Calculated properties

Lu2Ni2In (space group No. 65), in the setting with a < b / RPBE (remark: not checked against measurements) / product ρλ of resistivity and mean free path (constant mean free path, along a): 10.1 ×10⁻¹⁶ Ω m² / product ρλ of resistivity and mean free path (constant mean free path, along b): 26.9 ×10⁻¹⁶ Ω m² / product ρλ of resistivity and mean free path (constant mean free path, along c): 11.8 ×10⁻¹⁶ Ω m² / product ρλ of resistivity and mean free path (constant mean free path, averaged over directions): 13.6 ×10⁻¹⁶ Ω m²
Sc3OsC4 (space group Immm) / r2SCAN (remark: not checked against measurements; the phonons aren't converged; the lattice has imaginary phonons at 295 K in one or more functionals) / product ρλ of resistivity and mean free path (constant mean free path, along a): 28.9 ×10⁻¹⁶ Ω m² / product ρλ of resistivity and mean free path (constant mean free path, along b): 8.67 ×10⁻¹⁶ Ω m² / product ρλ of resistivity and mean free path (constant mean free path, along c): 57.7 ×10⁻¹⁶ Ω m² / product ρλ of resistivity and mean free path (constant mean free path, averaged over directions): 17.9 ×10⁻¹⁶ Ω m²
Ta2NiSe7 (space group C2/m), r2SCAN structure, axes b < a < c / PBEsol (remark: without dispersion, so weakly bound layers or chains may lie too far apart) / product ρλ of resistivity and mean free path (constant mean free path, from the conductivity's mean over directions): 105 ×10⁻¹⁶ Ω m²
HfOsGe (space group P-62m) / RPBE (remark: not checked against measurements; the phonons aren't converged; the lattice has imaginary phonons at 295 K in one or more functionals) / product ρλ of resistivity and mean free path (constant mean free path, along a): 40.2 ×10⁻¹⁶ Ω m² / product ρλ of resistivity and mean free path (constant mean free path, along c): 7.54 ×10⁻¹⁶ Ω m² / product ρλ of resistivity and mean free path (constant mean free path, averaged over directions): 16.4 ×10⁻¹⁶ Ω m²
Ta4Pd3Te16 (space group No. 12), relaxed using the r2SCAN functional, b the shortest axis and a the longest / HSE06 (remark: without dispersion, so weakly bound layers or chains may lie too far apart) / product ρλ of resistivity and mean free path (constant mean free path, from the conductivity's mean over directions): 50.4 ×10⁻¹⁶ Ω m²